Calculated properties

| Formula | Case | Functional | Ground-state partial charge on cadmium from Bader analysis [e] | Δq_Bader(Cd) relative to the pristine bulk [e] |
|---|---|---|---|---|
| zinc-blende CdTe | tin replacing cadmium, charge +2, atom: Cd with 4 Te at 2.81 to 2.96 Å, 4.7 Å from the defect | r²SCAN | 0.59 | -0.01 |